DFT results

Crystal  Space group  System  Method  Remark  Fermi contact hyperfine constant for ¹⁹F [MHz]  ¹⁹F dipolar hyperfine coupling T (A∥ = A_iso + 2T) [MHz]
α-quartz SiO2  P3221  As on Si's site next to F on O's site, charge +1, spin 1/2, about C1 symmetry, nucleus: F with 1 Si at 1.58 Å, part of the defect, 2.97 Å from the atom with the most spin  PBEsol on HSE06 geometries  this charge is never the stable one; in a test radical the isotropic part was over 25% off the all-electron value  15.4  3.36
4H-SiC  -  nearest-neighbor O_i–F_i pair, 4H polytype, charge 0, spin 1/2, about Cs symmetry, nucleus: F with 2 Si at 1.80 to 2.06 Å, part of the defect, 2.09 Å from the atom with the most spin  PBEsol on HSE06 geometries  this charge is never the stable one; in a test radical the isotropic part was over 25% off the all-electron value  133  66.6
baddeleyite-type HfO2  -  nearest-neighbor F_i–F_O pair, charge +1, spin 1/2, on the O site with 3 Hf at a mean 2.08 Å, about C1 symmetry, nucleus: F with 1 O at 2.13 Å, 3 Hf at 2.22 to 2.47 Å and 1 F at 2.29 Å, part of the defect, 2.13 Å from the atom with the most spin  r²SCAN on HSE06 geometries  a lower, rearranged state exists; in a test radical the isotropic part was over 25% off the all-electron value  326  158